DFT results

B3LYP-D4/C-PCM with no outer waters gives HS2O3(1−) (solvent: water) (singlet, protonated at S; ligand, in any protonation state: thiosulfate) an internuclear distance between the most positively charged H and the S bonded to it of 1.351 Å and a zero-point vibrational energy of 57.0 kJ mol⁻¹.